Simulation summary

orthorhombic TiGe$_2$(111) contact to cubic HfO$_2$(110) by r²SCAN+rVV10 with HSE06 band edges (remark: this method failed a lab check: a barrier's change between two metals on one substrate) => n-SBH 1.77 eV, p-SBH 3.66 eV
tetragonal AgAlSe$_2$(101)/orthorhombic PbZrO$_3$(001) by r²SCAN+rVV10 => work per unit area to separate the interface into two free surfaces 1.37 J/m^2, minimum distance across the interface d$_{min}$ 1.76 Å, interfacial dipole shift 2.03 eV
W on GaSb(110) by r²SCAN with HSE06 band edges (remark: this method failed a lab check: a barrier's change between two contacts on one III–V crystal; this method failed a lab check: a barrier's change between two nitrides or other such compounds on Si or Ge) => n-SBH 0.15 eV, p-SBH 0.39 eV
a-Ga$_2$Zn$_2$O$_5$–monolayer MoS$_2$ interface by DFT-r2SCAN (remark: a learned potential made the glass; this method failed its lab check) => insulator mass density ρ 5.044 g/cm3, relative permittivity of the insulating film at optical frequencies 3.634
F-43m GaSb(110) on F-43m CuI(110) by r²SCAN+rVV10 (remark: not checked against measurements) => hole barrier from GaSb into CuI 0.32 eV, electron barrier from CuI into GaSb -0.92 eV
S in place of As or P at the interface of In0.5Al0.5As on InP(001), 1.43×10¹⁴ per cm² by DFT-HSE06 => E(solute at interface) − E(solute in bulk InP) 0.00 eV, E(solute at interface) − E(solute in bulk In$_{0.5}$Al$_{0.5}$As) -0.06 eV, impurity energy difference (In$_{0.5}$Al$_{0.5}$As bulk minus InP bulk) 0.06 eV
a-Be$_{0.9}$Ti$_{0.1}$O$_{1.1}$–Si interface by dielectric-dependent PBE0 (remark: a learned potential made the glass; this method failed its lab check) => computed insulator band gap 6.678 eV
body-centered tetragonal In(001)/cubic CdTe(100) by r²SCAN+rVV10 => minimum distance across the interface d$_{min}$ 3.04 Å, interfacial dipole shift -0.52 eV
rhombohedral AlF$_3$(10-11)/trigonal Er$_2$O$_2$Se(0001) heterojunction by r²SCAN+rVV10 with HSE06 band edges (remark: 4f levels left out) => hole barrier from AlF$_3$ into Er$_2$O$_2$Se -6.01 eV, electron barrier from Er$_2$O$_2$Se into AlF$_3$ 1.76 eV
Bi/AlN(10-10) metal-semiconductor junction by DFT-r2SCAN => specific interfacial energy 2.15 J/m^2
PdSn$_4$/AlGaN$_2$(0001) metal-semiconductor junction by DFT-r2SCAN => specific interfacial energy 1.17 J/m^2
Hg$_{0.1875}$Cd$_{0.1875}$Mg$_{0.625}$S$_{0.5}$Se$_{0.1875}$Te$_{0.3125}$/Cd$_x$Mg$_{1-x}$S (x = 0.875) heterojunction on InP(001) by HSE06+SOC => electron barrier from Hg$_{0.1875}$Cd$_{0.1875}$Mg$_{0.625}$S$_{0.5}$Se$_{0.1875}$Te$_{0.3125}$ into Cd$_{0.875}$Mg$_{0.125}$S -0.334 eV, hole barrier from Hg$_{0.1875}$Cd$_{0.1875}$Mg$_{0.625}$S$_{0.5}$Se$_{0.1875}$Te$_{0.3125}$ into Cd$_{0.875}$Mg$_{0.125}$S 0.716 eV, computed band gap E$_g$ of Hg$_{0.1875}$Cd$_{0.1875}$Mg$_{0.625}$S$_{0.5}$Se$_{0.1875}$Te$_{0.3125}$ 1.927 eV, computed band gap E$_g$ of Cd$_{0.875}$Mg$_{0.125}$S 2.309 eV
Pnnm PtGe2(010) on P6/mmm ZrB2(10-11) by r²SCAN+rVV10 => work per unit area to separate the interface into two free surfaces 2.33 J/m^2, minimum distance across the interface d$_{min}$ 2.12 Å, ΔΦ (PtGe$_2$ relative to ZrB$_2$) 0.43 eV
fcc Ni(110)/SiC(110) [F-43m] by r²SCAN+rVV10 => minimum distance across the interface d$_{min}$ 1.95 Å, interfacial dipole shift -0.97 eV
I-4 Cu2ZnGeTe4(001) on P4/nmm BiOF(001) by r²SCAN+rVV10 with HSE06 band edges => hole barrier from Cu$_2$ZnGeTe$_4$ into BiOF 2.92 eV
Ti$_3$Nb/a-Al$_2$O$_3$ interface by DFT-r2SCAN (remark: a learned potential made the glass; this method failed a lab check: effective work function on HfO₂) => effective work function of the metal on the dielectric 3.753 eV
fluorite-structured ThO$_2$(111)/Sc(0001) interface by r²SCAN+rVV10 (remark: this method failed its lab check) => reversible work per unit area to separate the interface into two free surfaces 1.49 J/m^2, work of adhesion (lesser of the work of separation and twice the metal surface energy) 1.49 J/m^2, contact angle 90 deg
tetragonal TiAl(110) contact to monoclinic Li$_3$TaO$_4$(010) by r²SCAN+rVV10 with HSE06 band edges (remark: this method failed a lab check: a barrier's change between two metals on one substrate) => n-SBH 1.24 eV, p-SBH 4.92 eV
Ti$_3$Cu$_4$/Si(110) metal-semiconductor junction by DFT-r2SCAN => specific interfacial energy -0.04 J/m^2
cubic ZrN(100) contact to rhombohedral Ga$_3$PO$_7$(11-20) by r²SCAN+rVV10 with HSE06 band edges (remark: this method failed a lab check: a barrier's change between two metals on one substrate) => n-SBH 0.76 eV, p-SBH 4.71 eV
Ni2Si on CdZnTe2(110) by DFT-r2SCAN => specific interfacial energy 1.41 J/m^2
I41/amd HfSiO4(101) on Fm-3m K2O(110) by r²SCAN+rVV10 with HSE06 band edges => hole barrier from HfSiO$_4$ into K$_2$O -1.57 eV, electron barrier from K$_2$O into HfSiO$_4$ 2.51 eV
YNi$_5$/GaN(0001) metal-semiconductor junction by DFT-r2SCAN => specific interfacial energy 1.28 J/m^2
body-centered tetragonal In(001)/tetragonal BaNb$_4$O$_6$(001) by r²SCAN+rVV10 => work per unit area to separate the interface into two free surfaces 0.83 J/m^2, minimum distance across the interface d$_{min}$ 2.74 Å, ΔΦ (In relative to BaNb$_4$O$_6$) 0.93 eV